When an O atom (bonded to 2 In and 1 Ga; 2.78 Å from the defect) at interstitial H (charge -1; as a hydroxyl; nearest metals Ga at 2.4 Å, In at 2.8 Å, In at 3.0 Å, In at 3.2 Å and Ga at 3.2 Å) in non-crystalline In–Ga–Zn oxide with [In]:[Ga]:[Zn] = 3:2:1 is calculated with r2SCAN (remark: such values missed their lab check; a learned potential made the glass; it may ionize in a larger cell; metals trap two of the electrons, and in HSE06 such forms are almost never as stable as charge +1; includes a lasting rearrangement of the glass), the ¹⁷O quadrupolar coupling constant C_Q is 5.61 MHz and the electric field gradient asymmetry parameter is 0.71.
When an O atom (neighbours Ga at 1.88 Å (which has 4 O), Ga at 1.90 Å (5 O), Ga at 1.91 Å (4 O); 2.16 Å from the defect) at an O vacancy (charge +2; the missing O was bonded to 2 Ga and 1 Zn; nearest metals Ga at 2.1 Å, Ga at 2.5 Å, Zn at 2.6 Å, Ga at 2.9 Å and Ga at 3.3 Å) in Ga-Zn-O in the amorphous phase (Ga:Zn at. ratio 5:1) is calculated with LAK on r²SCAN geometries (remark: such values missed their lab check; a learned potential made the glass; includes a lasting rearrangement of the glass), the ¹⁷O quadrupolar coupling constant C_Q is 6.11 MHz and the electric field gradient asymmetry parameter is 0.18.